Calculated properties

r2SCAN meta-GGA gives a Ga atom (bonded to 5 O; 3.99 Å from the defect) at an O vacancy (charge +2; the missing O was bonded to 1 In and 2 Ga; nearest metals Ga at 2.5 Å, In at 2.7 Å, In at 3.4 Å, Ga at 3.6 Å and Ga at 3.7 Å) in amorphous In-Ga oxide (In:Ga = 1:5) (remark: not checked against measurements; a learned potential made the glass; includes a lasting rearrangement of the glass; without the cell's charged background, about 0.2 eV higher per unit of positive charge; with the core hole its sign may differ) a Ga 1s binding energy shift in the initial-state approximation, relative to the Ga mean in the pristine film of -0.31 eV and a ΔEB(Ga 1s, initial state) with respect to the same site in the defect-free cell of -0.33 eV.

r2SCAN meta-GGA gives a Ga atom (bonded to 4 O; 3.06 Å from the defect) at an O vacancy holding one H (charge +1; as H on metal; the missing O was bonded to 2 Ga and 1 Zn; nearest metals Ga at 1.6 Å, Zn at 2.4 Å, Ga at 2.4 Å, Ga at 3.1 Å and Ga at 3.1 Å) in amorphous Ga-Zn oxide (Ga:Zn = 2:1) (remark: not checked against measurements; a learned potential made the glass; without the cell's charged background, about 0.2 eV higher per unit of positive charge; with the core hole its sign may differ) a Ga 1s binding energy shift in the initial-state approximation, relative to the Ga mean in the pristine film of 0.20 eV and a ΔEB(Ga 1s, initial state) with respect to the same site in the defect-free cell of 0.12 eV.

r2SCAN meta-GGA gives a Ga atom (bonded to 4 O; 3.32 Å from the defect) at an O vacancy with one H 2.5 Å away (charge -1; as H on metal; the missing O was bonded to 1 Ga and 2 Zn; the metals nearest to the vacant site are Ga at 1.6 Å, Zn at 1.7 Å, Zn at 2.2 Å, Ga at 2.9 Å and Ga at 3.3 Å) in amorphous Ga-Zn oxide (Ga:Zn = 1:1) (remark: not checked against measurements; a learned potential made the glass; metals trap two of the electrons; without the cell's charged background, about 0.2 eV higher per unit of positive charge; with the core hole its sign may differ) a Ga 1s binding energy shift in the initial-state approximation, relative to the Ga mean in the pristine film of 0.01 eV and a ΔEB(Ga 1s, initial state) with respect to the same site in the defect-free cell of -0.01 eV.